Simulation summary

Calculations on the gas-phase oxidative addition of CH3CH2I to Co(CO)3 to form Co(C2H5)I(CO)3 with ωB97X-D3(BJ) yield a Hirshfeld partial charge on the Co atom of the first reactant of 0.06 e, a bond distance d(C–I) (reactant 2, reacting bond) of 2.13 Å, a Mayer bond index for the C-I bond that reacts in the second reactant of 1.03 and a q_Hirshfeld(C) at the reaction site in reactant 2 of -0.08 e. Calculations on the B interstitial in beta-SiC (charge state +1, free-carrier scattering neglected, defect concentration 1 × 10²⁰ cm⁻³, T = 300 K, RTA) with PBEsol (partly with r²SCAN force constants) + T-matrix and Boltzmann transport (remark: the same calculation in r2SCAN missed its lab check on dopants that give free carriers; the defect's scattering is probably a little low; may not be converged in the phonon mesh; from a small supercell, whose images affect the defect strongly) yield an upper cutoff frequency for 50% of the cumulative phonon thermal conductivity of 3.7 THz and a phonon mean free path (MFP) at which cumulative κ reaches 50% of the total of 950 nm.